{"formula": "gas-phase dissociative ionization e⁻ + Ru(iPrCp) → Ru + iPrCp⁺ (rearranged) + 2 e⁻", "xc": "ωB97M-V//ωB97X-D3(BJ)", "remark": "not checked against measurements; an atom's spin-orbit lowering may be too small", "Eth (thermochemical, 0 K) [eV]": 10.35}
{"formula": "H-covered Si(100)-(2×1) at 1 ML (one H per dimer atom)", "case": "reaction Si-H* + SiMe3(NEt2) → Si-SiMe3* + HNEt2 (ligand exchange on a hydrogen-ended surface), periodic surface cell, 1.18 nm²", "xc": "HSE06-D3(BJ)//r2SCAN+rVV10", "remark": "not checked against measurements", "activation barrier from the adsorbed state [eV]": 1.15, "transition-state energy relative to the separated reactants [eV]": 0.45, "barrier for the back reaction of the adsorbed products [eV]": 1.04, "overall reaction barrier, maximum energy rise from any state to a subsequent state, including product desorption [eV]": 1.15}
{"formula": "W(110) (clean surface)", "case": "reaction Hf(OtBu)4 → C16H35HfO4* + H* (by C-H scission; Hf(OtBu)4 = tetrakis(tert-butoxo)hafnium) at a full inhibitor layer of acetic acid (bound by AcOH → C2H3O2* + ½ H2; 7.4 per nm²), at a gas pressure of 10 Pa, in a 1.48 nm² simulation cell", "xc": "transition-state theory on optB88-vdW//r2SCAN+rVV10", "remark": "not checked against measurements; from a constrained structure, not a true saddle; the inhibitors move aside, over an unknown barrier; with estimated vibrations", "activation energy for reaction out of the adsorbed state from the Arrhenius equation at 250 °C [eV]": 5.35, "log k (base 10, k in s⁻¹) for the surface reaction from the adsorbed state at 250 °C": -41.8, "log10 of the reactive sticking probability at 250 °C": -53.9}
{"formula": "polar Pca2₁ HfO₂ containing Ba on 9.38% of cation sites together with compensating O-site vacancies on 4.69% of O sites", "case": "zero stress, single Hf₂₉Ba₃O₆₁ SQS, lowest-energy unconstrained switching path found, 32 f.u. reversed", "xc": "DFT (LDA)", "remark": "not checked against measurements; a more distorted form of the stress-free polar phase is lower", "polarization switching barrier [meV per formula unit]": 4.3}
{"formula": "a-HfF₄", "case": "ligand transfer F* + AlCl(CH3)2 → Cl* + AlF(CH3)2, which hands Cl to a top Hf atom (originally bonded to 6 F), 1.39 nm^2 surface supercell", "xc": "ωB97M-V//r2SCAN+rVV10", "remark": "not checked against measurements; one site of one small amorphous model", "net reaction energy including product desorption, relative to the separated reactants [eV]": -0.04, "ΔE_rxn (separated reactants → adsorbed products, before desorption) [eV]": -1.53, "desorption energy of the volatile product [eV]": 1.49}
{"formula": "silanol-terminated SiO₂(101) in the α-cristobalite structure, αOH = 4.9 OH/nm² (single silanols only)", "case": "reaction O-H* + SiHCl3 → O-SiHCl2* + HCl (first ligand exchange), periodic surface cell, 1.63 nm²", "xc": "transition-state theory on HSE06-D3(BJ)//r2SCAN+rVV10", "remark": "r2SCAN+rVV10 missed its lab check on barriers", "lg(r/s⁻¹) per free surface site, gas → TS, 1 Torr, 100 °C": -3.6, "lg(r/s⁻¹) per free surface site, gas → TS, 1 Torr, 200 °C": -2.7, "lg(r/s⁻¹) per free surface site, gas → TS, 1 Torr, 300 °C": -2.1, "lg(r/s⁻¹) per free surface site, gas → TS, 1 Torr, 400 °C": -1.7, "log10 of the rate constant in s⁻¹ from the adsorbed state at 100 °C": 1.0, "log10 of the rate constant in s⁻¹ from the adsorbed state at 200 °C": 3.2}
{"formula": "a-Si₃N₄ surface model with 4.3 NH₂ sites and 4.3 NH sites per nm²", "case": "etch step (*N)3SiF + HF(g) → (*N)2SiF2 + *NH (HF breaking the Si-N back bond), at the Si atom initially bonded to one F (1.61 Å) and three N (1.74, 1.74, 1.75 Å), 1.75 Å bond cleaved, 1.16 nm² surface cell", "xc": "r2SCAN+rVV10", "remark": "not checked against measurements; its edge-sharing tetrahedra may be unusually reactive; one patch of a glass that a learned potential made; one site of one small amorphous model; the surface is metastable, as it has a lower form", "E_rxn (product minus isolated reactants) [eV]": 0.38}
{"formula": "H-transfer step from adsorbed CH₂CH to the Rh(211) surface, CH₂CH* → C₂H₂* + H*", "xc": "optB88-vdW//rev-vdW-DF2", "remark": "not checked against measurements", "ΔrE for separately adsorbed species [eV]": -0.36}
{"formula": "bare W(110) vs. a-SiO₂ (4.1 OH/nm²)", "case": "initial uptake of HfCl4 after the inhibitor benzotriazole (100 Pa; a full layer wherever it stays), precursor partial pressure 10 Pa", "xc": "transition-state theory on optB88-vdW//r2SCAN+rVV10 (no better than guessing on published processes)", "remark": "r2SCAN+rVV10 missed its lab check on sticking probabilities; first steps on ideal surfaces, not a film's selectivity; one patch of a glass that a learned potential made; the limits are for a further step that takes 1 s or no time; the slab has a lower form; this approach missed its lab check on selectivity; uptake on SiO2 may be too low; uptake on W(110) may be too high", "lower limit of log10 r_uptake(W(110)) − log10 r_uptake(SiO₂) at 250 °C": -0.4, "lower limit of log10 r_uptake(W(110)) − log10 r_uptake(SiO₂) at 350 °C": -2.6, "upper limit of the common logarithm of the uptake rate on W(110) divided by that on SiO₂, 250 °C": 1.0, "upper limit of the common logarithm of the uptake rate on W(110) divided by that on SiO₂, 350 °C": 1.4}
{"formula": "wurtzite Al₀.₆₇Sc₀.₃₃N with 16.7% La on the cation sublattice", "case": "(0001)-oriented film at +3% biaxial strain, single Al₂₄Sc₁₆La₈N₄₈ special quasirandom structure, monodomain", "xc": "r2SCAN+rVV10", "remark": "not checked against measurements", "piezoelectric tensor element e33 [C/m²]": 2.64, "piezoelectric tensor element e31 [C/m²]": -0.57, "piezoelectric tensor element e15 [C/m²]": -0.29, "e31,eff of a substrate-clamped thin film [C/m²]": -2.28}
{"formula": "cobalt disilicide (CoSi₂)", "sg": "Fm3̄m", "case": "self-supporting film (orientation (111), thickness 0.61 nm), atomic layers: 6, termination: Si on Co (both surfaces), as-cut outer layer spacing: 0.77 Å, adsorbate: Cl (ordered, top surface), coverage: 8.2 atoms/nm², temperature: 300 K, current direction: [12̄1]", "xc": "RPBE on rescaled r2SCAN geometries", "remark": "not checked against measurements", "ballistic conductance per unit width for a Fermi level shift of -0.2 eV [G₀/nm]": 5.44, "ballistic conductance per unit width for a Fermi level shift of -0.1 eV [G₀/nm]": 4.88, "ballistic conductance per unit width for a Fermi level shift of +0.1 eV [G₀/nm]": 3.58, "ballistic conductance per unit width for a Fermi level shift of +0.2 eV [G₀/nm]": 3.38}
{"formula": "H loss from adsorbed CH₃CH₂CH₂ to give CH₃CH₂CH* and H* on β-Mo₂N(001) with Mo/N termination", "xc": "r2SCAN+rVV10//rev-vdW-DF2", "remark": "not checked against measurements", "ΔrE for separately adsorbed species [eV]": -0.09}
{"formula": "threefold-coordinated Si atom bonded to two Ge and one Si close to the interface between a HfO₂/SiO₂ bilayer and Si₀.₇₅Ge₀.₂₅(001) epitaxially strained to Si", "case": "0.6 Å into the Si0.75Ge0.25 from interface 4, the lower (001) face of Si0.75Ge0.25 against SiO2, total charge 0, reaction: Si• + HF → Si-F + H", "xc": "DFT-r2SCAN", "remark": "one path at one site in one model; a route with other bond changes is lower; the released atom ends up bonded, not free; only H's modes are counted; not checked against measurements", "forward-barrier shift from zero-point motion with hydrogen [eV]": -0.240, "ZPE correction to the forward barrier (D) [eV]": -0.170, "zero-point energy correction to the reverse barrier for hydrogen [eV]": -0.110, "zero-point vibrational energy correction to the reverse activation barrier, deuterium isotope [eV]": -0.078, "ZPE correction to the reaction energy (H) [eV]": -0.130, "ZPE(final state) − ZPE(initial state), D isotope [eV]": -0.092}
{"formula": "adsorbed MoO(OH)Cl₂ on Mo(110)", "xc": "rev-vdW-DF2", "net QTAIM charge on the adsorbate [e]": -2.09, "adsorbate-induced work function change, one adsorbate per 1.12 nm² [eV]": -0.57, "highest harmonic wavenumber of the adsorbate [1/cm]": 3599}
{"formula": "4H-silicon carbide", "case": "pair made of a F atom occupying a C lattice site and a N atom occupying a C lattice site, lowest-energy configuration for each charge state", "xc": "DFT-HSE06", "remark": "not checked against measurements", "formation enthalpy change ΔHf of the defect (q = -1, EF = E_VBM) at -1.5% hydrostatic volumetric strain [meV]": 128, "formation enthalpy change ΔHf of the defect (q = -1, EF = E_VBM) at +1.5% hydrostatic volumetric strain [meV]": -134, "ΔE_form (+2% biaxial strain, (001) plane, q = -1, EF at VBM) [meV]": -255, "change in defect formation energy at +1% strain under uniaxial stress along [100] for charge state -1, most favorable orientation, Fermi level at the VBM [meV]": -87}
{"formula": "clean Si₀.₂₅Ge₀.₇₅(001)-(2×1), coherently strained to the Si lattice constant (−3.0%)", "case": "reaction SiH3CH3(g) → SiH2CH3* + H* (dissociative adsorption) at the two atoms of one dimer (bare Si and bare Si), periodic surface cell, 2.36 nm²", "xc": "r2SCAN+rVV10", "remark": "this method missed its lab check on barriers; one random arrangement of the alloy", "activation barrier from the adsorbed state [eV]": 0.31, "transition-state energy relative to the separated reactants [eV]": -0.21, "activation energy for the back reaction [eV]": 2.04, "overall activation energy, largest rise from any state to a later one [eV]": 0.31}
{"formula": "ordered In₀.₁₂₅Al₀.₈₇₅N", "sg": "Cm", "case": "Si interstitial defect, ordered alloy, chemical potentials referenced to the elemental phases", "xc": "DFT-HSE06", "remark": "a lower state may be missing; not converged with the cell's size; not checked against measurements", "charge-state +2 formation energy (EF at the VB maximum) [eV]": 1.14, "charge-state 0 formation energy (EF at the VB maximum) [eV]": 7.87, "charge-state -1 formation energy (EF at the VB maximum) [eV]": 11.36, "charge-state -2 formation energy (EF at the VB maximum) [eV]": 15.55}
{"formula": "bare α-Al2O3(0001)", "case": "ordered monolayer of the sulfonic acid C8H18O3S (R-SO3H → RSO3* + H*, R = octyl, H* on a surface anion), 3.41 molecules per nm², 2 per cell", "xc": "rev-vdW-DF2", "remark": "this kind of calculation missed its lab check", "height of the monolayer's topmost atom above that of the uncoated surface, excluding hydrogen atoms [Å]": 9.1}
{"formula": "gas-phase dissociation Rh(MeCp)(C4H6) → Rh(MeCp) + 1,3-C4H6", "case": "ligand: butadiene", "xc": "ωB97M-V//ωB97X-D3(BJ)", "remark": "not checked against measurements", "BDE(0 K) [eV]": 3.13}
{"formula": "initially bare TiN(100), then modified (N replaced by 3 F: 1.4 per nm²)", "case": "recoil ejection of F from the surface, 6.491 eV primary knock-on atom F in the topmost position, 1 F–Ti bond to the slab, directed along the normal toward vacuum, 0.71 nm² cell, 0 K, one simulation", "xc": "r2SCAN molecular dynamics", "remark": "the fragment may still share charge with the slab where its flight was stopped", "peak retarding force on the recoiling fluorine atom [eV/Å]": 3.09, "outward normal displacement of F at peak force [Å]": 0.54, "polar angle of the outgoing velocity as the F comes free [°]": 5, "lateral KE of the ejected F as it comes clear [eV]": 0.01, "slab kinetic energy at the moment of F escape [eV]": 0.18, "max. displacement in the slab as the F gets clear [Å]": 0.15}
{"formula": "gaseous CHF2CF2CHF2", "case": "name: 1,1,2,2,3,3-hexafluoropropane", "xc": "B2GP-PLYP-D3(BJ)//ωB97X-D3(BJ)", "ionisation energy (vertical) [eV]": 12.64, "first adiabatic ionization energy [eV]": 11.55}
{"formula": "titanium disilicide (TiSi₂)", "sg": "Cmcm", "case": "diffusion of interstitial F, along [001], where transport is fastest, 1 bar F₂ atmosphere, treated as an ideal dilute solution without compound formation", "xc": "r2SCAN + harmonic transition-state theory", "remark": "not checked against measurements", "log₁₀[Φ/(atoms m⁻¹ s⁻¹)] at 100 °C": 7.1, "log₁₀[Φ/(atoms m⁻¹ s⁻¹)] at 400 °C": 11.9, "log₁₀[Φ/(atoms m⁻¹ s⁻¹)] at 800 °C": 14.2}
{"formula": "amorphous HfO2 with 6.7 OH per nm²", "case": "reaction O-H* + Hf(OtBu)4 → O-Hf(OtBu)3* + tBuOH (Hf(OtBu)4 = tetrakis(tert-butoxo)hafnium) at a full inhibitor layer of bis(dimethylamino)dimethylsilane (bound by SiMe2(NMe2)2 + H* → SiC4H12N* + C2H7N; 1.7 per nm²), 1.19 nm² cell", "xc": "r2SCAN+rVV10", "remark": "not checked against measurements; a higher saddle may lie on the way; a surface atom is drawn up, over an unknown barrier; an unconfirmed saddle; crowded by its periodic images; one patch of a glass that a learned potential made", "Ea from the adsorbed state [eV]": 1.76}
{"formula": "Gd–Ce co-doped polar o-phase HfO₂ (Pca2_1) with Gd on 6.25% and Ce on 3.12% of cation sites, compensated by vacancies on 1.56% of O sites", "case": "zero stress, one Hf₂₉Gd₂CeO₆₃ special quasirandom structure (SQS)", "xc": "r2SCAN+rVV10", "volume per cation [Å^3]": 33.79, "mean polar displacement of the anions from their fluorite sites [Å]": 0.264}